First-principles data

Crystal; Symmetry; Functional; net spin moment [μ_B/atom]
ordered LiBa0.75Sr0.25P; #164; HSE06 hybrid DFT; 0.00